Compound  Case  Theory  Remark  Total-energy change from the pristine slab per charge pair introduced at the surfaces, with HF as reactant and H2O as product (negative = exothermic) [eV]  Ionisation potential shift relative to the clean slab (measured from the bulk valence band maximum, averaged over the two faces) [eV]
free-standing (101) slab of polar orthorhombic (Pca21) HfO2 with 4 cation layers  polar along c, F⁻ addition (positive face) paired with O-to-F exchange (negative face), 1 of each per cell, in-plane area 36 Å²  r²SCAN+rVV10  not checked against measurements; the bare film is only metastable  -3.776  1.14